Computed values

## tetragonal HfNbO4 [I41md, tetragonal], (110) surface, 2 O termination above HfNb, from the bulk band edges
HSE06 results
valence band maximum below the vacuum level: 5.42 eV

## NaBa4Sb3O12 [Im-3m], interstitial H, in the growth that favours it most
r2SCAN with HSE06 band edges results
defect formation energy E^f for a mid-gap Fermi level: 0.03 eV

## stannite Cu2ZnSiS4 [I-42m], Cu on Zn's site
HSE06 results
charge-state transition level (0/-1) referenced to the VBM: 0.35 eV
charge-state transition level (0/-1) under the CBM: 2.19 eV

## wurtzite-stannite Cu2HgGeS4 [Pmn21], N on S's site, site 2a at 0 0.71 0.65
r2SCAN with HSE06 band edges results
no. of unpaired e⁻ (charge 0): 1
no. of unpaired e⁻ (charge -1): 0.00

## BaSiN<sub>2</sub> [Cmce, no. 64], Fe<sub>Si</sub>, in the growth that favours it most
r2SCAN with HSE06 band edges results
formation energy at the VBM for charge state -4: 14.58 eV

## Mg<sub>0.896</sub>Zn<sub>0.104</sub>Se [P6<sub>3</sub>mc, no. 186], disordered solid solution
HSE06 results
theoretical electronic band gap: 3.53 eV

## GaN, H migration by the interstitial mechanism, wurtzite, charge +1
RPA+ on r2SCAN's orbitals results
remark: this method missed its lab check
(0 0 1) in-plane migration barrier: 1.02 eV

## Lu<sub>2</sub>MoO<sub>6</sub> [I-42m, no. 121], (102) face, top layer O (out of LuO<sub>2</sub>), then LuO (out of LuO<sub>2</sub>) and MoO<sub>2</sub>, from the bulk band edges
r²SCAN results
valence band maximum below the vacuum level: 7.01 eV

## La6Si7Br3 [Pmmn], (011) surface, ending in Br over Si
r²SCAN results
surface energy γ: 0.67 J m-2

## InGaZnO4 [P2/m], interstitial F next to interstitial F, an ordered alloy
r²SCAN results
charge-state transition level (0/-2) referenced to the VBM: 0.93 eV

## ordered Cd<sub>0.875</sub>Zn<sub>0.125</sub>Te [F-43m, no. 216], Cd<sub>i</sub>
r2SCAN+rVV10 with HSE06 band edges results
remark: further charges may be stable
ZPL energy for hole capture by the 0 charge state: 1.14 eV
relaxation energy E<sub>rel</sub> (hole capture, initial charge 0): 0.28 eV
average phonon energy ⟨ħω⟩ for hole trapping at a defect of charge 0: 16 meV
lower-bound Huang-Rhys factor for capture of a hole by the defect with charge 0: 17.1
classical energy barrier for hole capture by multiphonon emission at charge 0: 0.66 eV
luminescence peak if a centre of charge 0 captures a hole radiatively: 0.86 eV

## hexagonal SrHfSi3O9 [P-6c2, hexagonal], self-localized electron
r²SCAN results
self-trapping energy E<sub>ST</sub>: 0.17 eV
E<sub>c</sub> − E<sub>t</sub>: 1.56 eV
lattice distortion energy: 1.39 eV
activation energy for hopping: 0.17 eV

## Ag<sub>2</sub>Te<sub>4</sub>O<sub>11</sub> [P-1, no. 2], (001) face, top layer a half layer of Te, then Ag, from the bulk band edges
HSE06 results
E<sub>vac</sub> − E<sub>CBM</sub>: 3.82 eV

## C16H16O5S [P-1], Cl on O's site, site 2i at 0.1 0.23 0.45
HSE06 results
remark: further charges may be stable
charge-state transition level (+1/0) referenced to the VBM: 1.13 eV
charge-state transition level (+1/0) under the CBM: 2.68 eV

## w-aluminum nitride, Ti<sub>Al</sub>
HSE06 results
net spin moment at charge +1: 0 μ_B
net spin moment at charge 0: 1 μ_B
net spin moment at charge -1: 2 μ_B

## InGaS<sub>3</sub> [Cmc2<sub>1</sub>, no. 36], Mg<sub>In</sub>
DD-RSH-CAM results
charge-state transition level (+1/-1) referenced to the VBM: 1.00 eV
charge-state transition level (+1/-1) under the CBM: 2.24 eV